Simulation summary

We ran r²SCAN+rVV10 on the (101) MnNS surface (space group C2/m) and found that its surface energy γ is 0.4 J/m2. We ran r²SCAN on the (01$\bar{1}$1) Mg$_{2}$P$_{2}$Zn surface (space group P3m1) and found that its surface energy γ is 0.6 J/m2.